Calculated properties

3 ML film of WS₂ with layer sequence (AbA)(BcB)(CaC), sites lettered from the bottom, anions in capitals
functional: HSE06 on r2SCAN+rVV10 geometries
remark: not checked against measurements
calculated band gap: 1.75 eV

carbon–cadmium neutral-atom pair in isolation, lowest electronic state found
functional: scalar-relativistic r2SCAN
energy of the highest occupied orbital at an internuclear distance of 0.15 Å: -4.70 eV
energy of the highest occupied orbital at an internuclear distance of 0.2 Å: -5.65 eV
energy of the highest occupied orbital at an internuclear distance of 0.25 Å: -5.38 eV
energy of the highest occupied orbital at an internuclear distance of 0.3 Å: -5.30 eV
energy of the highest occupied orbital at an internuclear distance of 0.35 Å: -5.40 eV
energy of the highest occupied orbital at an internuclear distance of 0.4 Å: -5.40 eV